{"formula": "SrCaIrAuIn₄", "sg": "No. 1", "case": "biaxial ε_∥ = +1%, (001) plane", "xc": "r²SCAN", "longest distance from Sr to its first shell of neighbours [Å]": 3.666, "strain normal to the (001) plane [%]": -1.034}
{"formula": "SrNiPb2", "sg": "Cmcm", "case": "at 1.5 GPa", "xc": "r²SCAN", "longest distance from Sr to its first shell of neighbours [Å]": 3.844, "change in volume [%]": -2.651}
{"formula": "SrZrO₃ (strontium zirconium trioxide)", "sg": "No. 62", "case": "biaxial ε_∥ = +2%, (100) plane", "xc": "HSE", "longest distance from Sr to its first shell of neighbours [Å]": 2.914, "strain normal to the (100) plane [%]": -1.474}
{"formula": "Sr3Mg2P4", "sg": "C2/m", "case": "+2% biaxial strain in the (100) plane", "xc": "r²SCAN", "longest distance from Sr to its first shell of neighbours [Å]": 3.679, "strain normal to the (100) plane [%]": -0.875}
{"formula": "Sr₂GeO₂Te₂", "sg": "No. 12", "case": "at a pressure of 3 GPa", "xc": "HSE", "longest distance from Sr to its first shell of neighbours [Å]": 2.544, "change in volume [%]": -5.594}
{"formula": "Lu₂Cu₂SrPbS₆", "sg": "No. 38", "case": "+1.5% axial strain in the [100] direction", "xc": "HSE", "longest distance from Sr to its first shell of neighbours [Å]": 3.085, "mean transverse strain [%]": -0.307}
{"formula": "SrO₂ (strontium dioxide)", "sg": "No. 62", "xc": "GGA-PBEsol", "longest distance from Sr to its first shell of neighbours [Å]": 2.549}
{"formula": "SrAuO₂", "sg": "No. 12", "case": "-1% axial strain in the [010] direction", "xc": "HSE", "longest distance from Sr to its first shell of neighbours [Å]": 2.590, "mean transverse strain [%]": 0.229}
{"formula": "SrCaMg₄Al₄N₈", "sg": "No. 1", "case": "biaxial ε_∥ = +0.75%, (001) plane", "xc": "HSE", "longest distance from Sr to its first shell of neighbours [Å]": 2.867, "strain normal to the (001) plane [%]": -0.433}
{"formula": "pseudowollastonite-type strontium metasilicate", "case": "+2.4% axial strain in the [010] direction", "xc": "r²SCAN", "longest distance from Sr to its first shell of neighbours [Å]": 2.785, "mean transverse strain [%]": -0.641}
{"formula": "Sr₃LiPd₃", "sg": "No. 63", "xc": "r²SCAN", "longest distance from Sr to its first shell of neighbours [Å]": 3.916}
{"formula": "BaSrPbF₆", "sg": "No. 44", "case": "+2% axial strain in the [100] direction", "xc": "HSE", "longest distance from Sr to its first shell of neighbours [Å]": 2.592, "mean transverse strain [%]": -0.566}